{"compound": "an O vacancy with added 2 F near the interface of amorphous SiO2 on amorphous InGaZnO4 (model 2)", "system": "5.7 Å into the amorphous SiO2 from interface 2", "method": "DFT (r2SCAN)", "remark": "one site in one model; not checked against measurements", "total binding energy with respect to 2 isolated F atoms (positive = stable), with the charge state held at 0 [eV]": 12.25, "binding energy of 2 F relative to free atoms (positive = bound), with the Fermi level at the valence band maximum of amorphous InGaZnO₄ [eV]": 8.75, "binding energy of 2 F relative to free atoms (positive = bound), with the Fermi level at midgap of amorphous InGaZnO₄ [eV]": 10.26, "E_bind(2 F) referenced to free atoms, positive for binding, at EF = EC of a-InGaZnO₄ [eV]": 11.77}
{"compound": "V_O–2F complex near the interface of a-HfO₂ on a-InGa₃Zn₂O₈", "system": "6.3 Å from interface 1 on the amorphous InGa₃Zn₂O₈ side", "method": "DFT (r2SCAN)", "remark": "one site in one model; a nearby site is lower; a lower state of another sort isn't counted; a lower structure may be missing; not checked against measurements", "binding energy of 2 F relative to free atoms (positive = bound), with the Fermi level at the valence band maximum of amorphous InGa₃Zn₂O₈ [eV]": 6.72, "binding energy of 2 F relative to free atoms (positive = bound), with the Fermi level at midgap of amorphous InGa₃Zn₂O₈ [eV]": 8.43}
{"compound": "V_O–2F complex near the interface of a-Al₂O₃ on a-InGaZnO₄", "system": "1.2 Å from interface 1 on the amorphous Al₂O₃ side", "method": "hybrid DFT (HSE06)", "remark": "one site in one model; includes a wider rearrangement of the stack; a lower structure may be missing; not checked against measurements", "binding energy of 2 F relative to free atoms (positive = bound), with the Fermi level at the valence band maximum of amorphous InGaZnO₄ [eV]": 2.93, "binding energy of 2 F relative to free atoms (positive = bound), with the Fermi level at midgap of amorphous InGaZnO₄ [eV]": 5.56, "E_bind(2 F) referenced to free atoms, positive for binding, at EF = EC of a-InGaZnO₄ [eV]": 8.18}
{"compound": "oxygen vacancy complexed with 2 F in the vicinity of the interface of amorphous Al₂O₃ with bixbyite-type In₂O₃(001)", "system": "distance to interface 1: 7.3 Å, bixbyite In₂O₃ side", "method": "hybrid DFT (HSE06)", "remark": "one site in one model; not checked against measurements", "total binding energy with respect to 2 isolated F atoms (positive = stable), with the charge state held at 0 [eV]": 9.09, "binding energy (positive if bound) relative to 2 free F atoms (Fermi level at the VBM of bixbyite In2O3) [eV]": 3.71, "binding energy (positive if bound) relative to 2 free F atoms (Fermi level at mid-gap of bixbyite In2O3) [eV]": 6.31, "binding energy (positive if bound) relative to 2 free F atoms (Fermi level at the CBM of bixbyite In2O3) [eV]": 8.91}